{"formula": "InGaZnO4 quenched into the amorphous state at 270 K ps⁻¹", "case": "Zn atom (bonded to 4 O at 1.98 to 2.01 Å), pristine structure from quench run 7", "xc": "r2SCAN", "remark": "such values missed their lab check; a learned potential made the glass", "electric quadrupole interaction constant C_Q(⁶⁷Zn) [MHz]": -4.7, "EFG tensor asymmetry": 0.23}